Calculated properties

Calculations on Y3Ir7Zn2 in R-3m with r2SCAN yield a V/N of 17 Å3/atom.